{"compound": "(001)-oriented Ca₂V₂O₇ surface", "space_group": "P-1", "method": "r²SCAN", "remark": "with the H2O split", "E_ads(H₂O) [eV]": -0.86}